Computed values

Calculations on Cd3ZnSTe3 in R3m with LDA yield a formation energy from the elements of -0.42 eV/atom.
With MACE-MPA-0 (machine-learned potential), we obtain for BaZn2O3 in Immm a formation energy from the elements of -1.91 eV/atom.